Q: What does PBEsol on HSE06 geometries give for a Li–Mn defect pair (Li_i–Mn_Ga) in wurtzite GaN (P63mc) (charge +1, spin 2, about C1 symmetry, nucleus: Ga with 4 N at 1.94 to 1.96 Å, 3.14 Å from the atom with the most spin) (remark: the isotropic part lacks core polarization)?
A: The isotropic hyperfine parameter a(⁶⁹Ga) is 17.1 MHz and the ⁶⁹Ga anisotropic hyperfine parameter b (A∥ = a + 2b) is 1.18 MHz.

Task: estimate the DD-PBE0 on HSE06 geometries result for Os on Ga's site in β-Ga2O3 (C2/m) (charge +2, spin 3/2, on the Ga site with 6 O at a mean 2.00 Å, about Cs symmetry, nucleus: Ga with 4 O at 1.81 to 1.90 Å, 3.41 Å from the atom with the most spin, mean of 2 alike) (remark: the isotropic part lacks core polarization).
Answer: isotropic hyperfine parameter a(⁶⁹Ga) 11.9 MHz and ⁶⁹Ga anisotropic hyperfine parameter b (A∥ = a + 2b) 1.54 MHz